Computed values

[r2SCAN+rVV10] SH/H-terminated Ge(100)-(2×1), one of each per dimer, with all SH groups on the same side of the dimer row, reaction S-H* + WF6 → S-WF5* + HF (first ligand exchange), 1.28 nm² cell: length of the new W-S bond in the product = 2.28 Å